[HSE06 on r2SCAN geometries] amorphous InGaZnO4, O atom (bonded to 1 In and 2 Ga; 3.23 Å from the defect) at an O vacancy holding two H (charge +2; as one H on metal and a hydroxyl; the missing O was bonded to 3 In and 1 Zn; nearest metals In at 1.8 Å, Zn at 2.0 Å, In at 2.4 Å, In at 2.6 Å and Ga at 3.5 Å) (remark: such values missed their lab check; a learned potential made the glass; includes a lasting rearrangement of the glass): ¹⁷O QCC (C_Q) = 4.28 MHz
[LAK on r2SCAN geometries] am-Ga2O3, O atom (bonded to 3 Ga; 3.26 Å from the defect) at interstitial H (charge -1; as H on metal; nearest metals Ga at 1.5 Å, Ga at 3.0 Å, Ga at 3.1 Å, Ga at 3.1 Å and Ga at 3.2 Å) (remark: such values missed their lab check; a learned potential made the glass; usually not the lowest form at this charge): ¹⁷O QCC (C_Q) = 5.02 MHz